DFT results

CuSb [P21/m, no. 11], at 2 GPa
functional: rMS-RPBEl
average DOS within approximately ±0.2 eV of the Fermi level: 0.397 states/eV per atom
mean Fermi speed: 9.889 10⁵ m/s

Zr2PtIr3Si4 [P-4m2, no. 115], using the Zr2PtNi3Si4 cell parameters
functional: r2SCAN
average DOS within approximately ±0.2 eV of the Fermi level: 0.331 states/eV per atom
G_Hill: 84.58 GPa
VRH Young's modulus: 234.9 GPa
C11: 429.9 GPa
C12: 281.1 GPa
C13: 318.2 GPa

Ru3Ga [Fm-3m, no. 225]
functional: LDA (VWN)
average DOS within approximately ±0.2 eV of the Fermi level: 1.161 states/eV per atom
mean Fermi speed: 2.003 10⁵ m/s
spin polarization P close to the Fermi level: -0.32 %
max. atomic spin moment ms: 0.634 μB

VCrMnGe [F-43m, no. 216], -3.6% strain along [110], no Poisson relaxation
functional: r2SCAN-L
remark: doubtful
average DOS within approximately ±0.2 eV of the Fermi level: 0.641 states/eV per atom
mean Fermi speed: 2.214 10⁵ m/s
spin polarization P close to the Fermi level: -91.96 %
max. atomic spin moment ms: 1.499 μB

MoVS3Se [Pm, no. 6]
functional: LDA
average DOS within approximately ±0.2 eV of the Fermi level: 0.528 states/eV per atom

SrMg2Hg2 [I4/mmm], +1.6% biaxial strain in the (100) plane
functional: r2SCAN
remark: doubtful: the k-mesh, or the interpolation on it, may be too coarse
average DOS within approximately ±0.2 eV of the Fermi level: 0.534 states/eV per atom
elastic strain energy: 1.131 meV per atom
half-trace of the in-plane stress tensor (compression negative): 0.312 GPa

V2OF5 [C2], -3.6% biaxial strain in the (001) plane, other dimensions held
functional: PBEsol
average DOS within approximately ±0.2 eV of the Fermi level: 0.539 states/eV per atom
spin polarization P close to the Fermi level: 100 %
elastic strain energy: 4.932 meV per atom
half-trace of the in-plane stress tensor (compression negative): -1.775 GPa

Zr3NbAl2C2 [P3m1, no. 156]
functional: HSE06
average DOS within approximately ±0.2 eV of the Fermi level: 0.231 states/eV per atom